DFT results

Task: estimate the LAK on r2SCAN geometries result for an In atom (with a share of the trapped electrons; neighbours O at 2.11, 2.18, 2.19 and 2.39 Å; nearest metal In at 2.72 Å; 3.56 Å from the defect) at interstitial H (charge -1; as a hydroxyl; nearest metals Ga at 2.4 Å, Zn at 2.6 Å, In at 2.8 Å, Zn at 3.3 Å and Zn at 3.4 Å) in amorphous InGaZnO4 of low density (4.75 g/cm³) (remark: such values missed their lab check, which had only other elements; a learned potential made the glass; metals trap two of the electrons, and in HSE06 such forms are almost never as stable as charge +1; includes a lasting rearrangement of the glass).
Answer: C_Q(¹¹⁵In) -307 MHz and asymmetry parameter of the nuclear quadrupole interaction 0.53